* AuIn, (001) thin film, ~13 Å thick, outermost In replaced by Sn: PBEsol workfunction 4.5 eV